Computed values

We ran AM05 on cubic antiperovskite ZnMn₃C (spins ferromagnetic) and found that its calculated band gap is 0.0 eV. When TaTiO₄ in Cmmm, #65 (on the lattice of TiVO4) is calculated with GGA-PBE, the calculated band gap is 0.0 eV. When ordered GeS₀.₇₅Se₁.₂₅ in C2, #5 (+1% biaxial strain in the (001) plane) is calculated with GGA-PBE, the calculated band gap is 1.8 eV. When HfZr2O6 in C2 (+2.4% uniaxial strain along [100]) is calculated with PBE0@PBE (remark: doubtful: the pseudopotential, basis or grid may have caused an error), the calculated band gap is 6.9 eV.